When GaAs5 in Pna21, #33 is calculated with mTASK, the calculated mTASK lowest direct band gap minus fundamental band gap is 0.00 eV.